According to r2SCAN, Ag$_2$TiSiO$_5$ (space group P4/nmm) has a bulk modulus of 125 GPa.